At the PET-OMat-S (machine-learned potential) level, trigonal TiV$_3$Sn$_2$Ge$_2$ (space group P3m1) (remark: without LO-TO splitting) shows a highest phonon wavenumber at q = 0 (without LO–TO splitting) of 310 cm^-1.
According to EAM (force field), Ni2Cu3 (space group Immm) (remark: without LO-TO splitting) has a highest phonon wavenumber at q = 0 (without LO–TO splitting) of 285 cm^-1.
At the HSE06 level, tetragonal Pt$_2$Cu$_3$ (space group I4/mmm) (remark: without LO-TO splitting) shows a highest phonon wavenumber at q = 0 (without LO–TO splitting) of 234 cm^-1.
According to SevenNet-l3i5 (machine-learned potential), orthorhombic Nb$_3$VPt$_8$ (space group Immm) (remark: without LO-TO splitting) has a highest phonon wavenumber at q = 0 (without LO–TO splitting) of 207 cm^-1.
According to PET-OMat-S (machine-learned potential), tetragonal V$_2$PdAu (space group P4/mmm) (remark: without LO-TO splitting) has a highest phonon wavenumber at q = 0 (without LO–TO splitting) of 215 cm^-1.
At the MACE-MPA-0 (machine-learned potential) level, rhombohedral BAl$_6$As$_6$Sb (space group R3m) (remark: without LO-TO splitting) shows a highest phonon wavenumber at q = 0 (without LO–TO splitting) of 457 cm^-1.
According to PBEsol, Li9Mg2CdO3 (space group P-3m1) (remark: without LO-TO splitting) has a highest phonon wavenumber at q = 0 (without LO–TO splitting) of 426 cm^-1.
At the PET-OMat-S (machine-learned potential) level, trigonal SrCaNI (space group P$\bar{3}$m1) (remark: without LO-TO splitting) shows a highest phonon wavenumber at q = 0 (without LO–TO splitting) of 418 cm^-1.
According to r2SCAN, monoclinic Ba$_3$Ag$_2$Bi$_4$ (space group C2/m) (remark: without LO-TO splitting) has a highest phonon wavenumber at q = 0 (without LO–TO splitting) of 139 cm^-1.
At the PET-OMat-S (machine-learned potential) level, tetragonal PbSn$_2$Be$_2$Te$_5$ (space group I4mm) (remark: without LO-TO splitting) shows a highest phonon wavenumber at q = 0 (without LO–TO splitting) of 474 cm^-1.
At the PBEsol level, hexagonal CrPtAl (space group P6$_3$/mmc) (remark: not the ground state; without LO-TO splitting) shows a highest phonon wavenumber at q = 0 (without LO–TO splitting) of 351 cm^-1.
At the PBEsol level, tetragonal SrAu$_3$Sn (space group P4/nmm) (remark: without LO-TO splitting) shows a highest phonon wavenumber at q = 0 (without LO–TO splitting) of 212 cm^-1.
According to PET-OMat-S (machine-learned potential), tetragonal Cd$_4$MnSe$_4$Te (space group I$\bar{4}$) (remark: without LO-TO splitting) has a highest phonon wavenumber at q = 0 (without LO–TO splitting) of 197 cm^-1.
At the PET-OMat-S (machine-learned potential) level, Rh2Sn3Pb (space group Fmm2) (remark: without LO-TO splitting) shows a highest phonon wavenumber at q = 0 (without LO–TO splitting) of 206 cm^-1.
According to SevenNet-0 (machine-learned potential), Mg4CoCu3 (space group P4/mmm) (remark: without LO-TO splitting) has a highest phonon wavenumber at q = 0 (without LO–TO splitting) of 289 cm^-1.
At the rev-vdW-DF2 level, rhombohedral Li$_2$RuBr$_6$ (space group R$\bar{3}$) (remark: without LO-TO splitting) shows a highest phonon wavenumber at q = 0 (without LO–TO splitting) of 280 cm^-1.